Computed values

Compound  Space group  System  Method  Result
MoPtTe4  P-6m2, No. 187  Sc_Mo, 1/4 substitution  rVV10  unit cell dimension a 3.817 Å; lattice constant c 13.00 Å; mean dopant-site bond length (CN = 6) 2.888 Å; volume change per atom 1.379 %
Zr4S6TeSe  -  2D sheet  GGA-PBEsol  unit cell dimension a 3.671 Å; cell length b 6.360 Å; mean distance to the closest neighbouring atom 2.572 Å; thickness t measured between outermost atomic centres 3.350 Å; mean Se–neighbor distance (3 nearest neighbors) 2.683 Å; mean Te–neighbor distance (3 nearest neighbors) 2.899 Å
Zr3C2  R-3c, No. 167  N_C, with 6.25% nitrogen  r²SCAN  unit cell dimension a 5.742 Å; lattice constant c 16.20 Å; mean dopant-site bond length (CN = 6) 2.317 Å; volume change per atom -0.430 %
Mo3B  Cmcm, No. 63  N_B, 1/6 substitution  GGA-PBE  unit cell dimension a 3.109 Å; cell length b 9.227 Å; lattice constant c 7.348 Å; mean dopant-site bond length (CN = 8) 2.323 Å; volume change per atom -0.684 %
GeSe  -  Cl substituting for Se in a sheet, under -1% of biaxial strain in its plane, 1 in 16  GGA-PBE  unit cell dimension a 3.625 Å; thickness t measured between outermost atomic centres 2.030 Å; mean dopant-site bond length (CN = 3) 2.681 Å; relative variation of the area per atom 0.000 %
SnGeSi4  P3m1  Al substituting for Si (next to 4 Si), 1 in 16  r²SCAN  unit cell dimension a 4.010 Å; lattice constant c 9.904 Å; mean dopant-site bond length (CN = 4) 2.449 Å; volume change per atom 0.830 %
InGa2Al2As5  Imm2, No. 44  Sn_Ga (site 2 of 2), 1/6 substitution  GGA-PBE  unit cell dimension a 4.170 Å; cell length b 4.142 Å; lattice constant c 29.40 Å; mean dopant-site bond length (CN = 4) 2.695 Å; volume change per atom 2.589 %
orthorhombic MgSiN2  -  Li_Mg, 1/8 substitution  GGA-PBE  unit cell dimension a 5.312 Å; cell length b 6.497 Å; lattice constant c 5.015 Å; mean dopant-site bond length (CN = 4) 2.140 Å; volume change per atom -0.144 %